Calculated properties

ordinary-density a-SiO₂ constructed with a bond-switching algorithm, one H2O molecule, single-cell bottleneck in a ring containing 8 silicon and 8 oxygen atoms, center-to-nearest-atom distance 1.98 Å in the pristine glass, closest approach 1.60 Å between H and O by transition-state theory on r2SCAN+rVV10 (remark: not checked against measurements; the glass is a bond-switching model; may hold only below about 10^4 Pa; uncertain by an order of magnitude or more; a real film may be far more permeable) → log10 P at 25 °C for that cell (dilute-gas permeability P in mol/(m·s·Pa)) -25.0
Si₂₇C₁₈O₄₅H₅₄ model of organosilicate glass (SiCOH) with a methyl-to-silicon ratio of 2:3, one NO molecule by transition-state theory on PBE0-D3(BJ) on r2SCAN+rVV10 geometries (remark: not checked against measurements; the glass is a bond-switching model; the search can miss sites where the gas takes an electron or reacts; uncertain by an order of magnitude or more; a real film may be far more permeable; in some cells one of the path's saddles is unconfirmed, so the barrier may be too low, or the top is approximate, as no saddle converged, or what the saddle joins is unconfirmed) → dilute-gas permeability at 25 °C (log10 of the value in mol/(m s Pa), median of 5 cells) -17.4, dilute-gas permeability at 200 °C (log10 of the value in mol/(m s Pa), median of 5 cells) -16.3, dilute-gas permeability at 400 °C (log10 of the value in mol/(m s Pa), median of 5 cells) -15.7
Al₂O₃ (amorphous), one He atom, bottleneck in one glass cell, ring composition 5 Al + 5 O, center-to-nearest-atom distance 1.76 Å in the unperturbed host, shortest contact r(He···Al) = 1.86 Å by transition-state theory on r2SCAN+rVV10 (remark: not checked against measurements; a learned potential made the glass; uncertain by an order of magnitude or more; a real film may be far more permeable) → log10 P at 25 °C for that cell (dilute-gas permeability P in mol/(m·s·Pa)) -37.3, log10 P at 200 °C for that cell (dilute-gas permeability P in mol/(m·s·Pa)) -28.5, log10 P at 400 °C for that cell (dilute-gas permeability P in mol/(m·s·Pa)) -24.1
Si₃₀C₁₀O₅₅H₃₀ supercell representing OSG (SiCOH) with 1 terminal methyl per 3 Si, one CO2 molecule, one supercell's bottleneck, ring window of 11 Si + 11 O atoms, centered 1.64 Å from the nearest atom of the guest-free host, minimum contact distance d(O–H) = 2.38 Å by transition-state theory on r2SCAN+rVV10 (remark: not checked against measurements; the glass is a bond-switching model; may hold only below about 10^5 Pa; uncertain by an order of magnitude or more; a real film may be far more permeable) → log10 P at 25 °C for that cell (dilute-gas permeability P in mol/(m·s·Pa)) -19.4
amorphous SiO₂ with one OH group per six Si atoms (Si₃₆O₇₅H₆ model), one H2O molecule by transition-state theory on rev-vdW-DF2 on r2SCAN+rVV10 geometries (remark: not checked against measurements; the glass is a bond-switching model; uncertain by an order of magnitude or more; a real film may be far more permeable; in some cells a lower path may be missing) → dilute-gas permeability at 200 °C (log10 of the value in mol/(m s Pa), median of 5 cells) -19.6, dilute-gas permeability at 400 °C (log10 of the value in mol/(m s Pa), median of 5 cells) -18.4
SiCO glass without hydrogen (carbon content 9 at.%, represented by Si₄₂C₁₀O₆₄), one CH4 molecule by transition-state theory on PBE0-D3(BJ) on r2SCAN+rVV10 geometries (remark: not checked against measurements; the glass is a bond-switching model; may hold only below about 10^5 Pa; uncertain by an order of magnitude or more; a real film may be far more permeable) → dilute-gas permeability at 25 °C (log10 of the value in mol/(m s Pa), median of 5 cells) -35.7
amorphous SiOCN (hydrogen content 11 at.%, cell composition Si₄₀O₄₀N₁₈C₁₀H₁₄), one CH4 molecule by transition-state theory on PBE0-D3(BJ) on r2SCAN+rVV10 geometries (remark: not checked against measurements; the glass is a bond-switching model; uncertain by an order of magnitude or more; a real film may be far more permeable) → dilute-gas permeability at 200 °C (log10 of the value in mol/(m s Pa), median of 5 cells) -28.4, dilute-gas permeability at 400 °C (log10 of the value in mol/(m s Pa), median of 5 cells) -24.4
Si₂₈B₆P₄O₇₅ glass (a borophosphosilicate with Si, B and P in the atomic proportions 14:3:2), one HF molecule by transition-state theory on r2SCAN on r2SCAN+rVV10 geometries (remark: not checked against measurements; the glass is a bond-switching model; may hold only below about 10^1 Pa; for the intact gas, which may also react with the glass; uncertain by an order of magnitude or more; a real film may be far more permeable) → dilute-gas permeability at 25 °C (log10 of the value in mol/(m s Pa), median of 5 cells) -16.0
amorphous SiBCN (hydrogen content 8 at.%, cell composition Si₂₈B₂₄N₅₄C₈H₁₀), one NH3 molecule by transition-state theory on r2SCAN+rVV10 (remark: not checked against measurements; the glass is a bond-switching model; may hold only below about 10^-8 Pa; for the intact gas, which may also react with the glass; uncertain by an order of magnitude or more; a real film may be far more permeable; in some cells the gas only turns or shifts at the saddle, or the barrier is only a lower bound for its path, or a lower path may be missing, or counted from a lower form of the glass) → dilute-gas permeability at 25 °C (log10 of the value in mol/(m s Pa), median of 5 cells) -27.3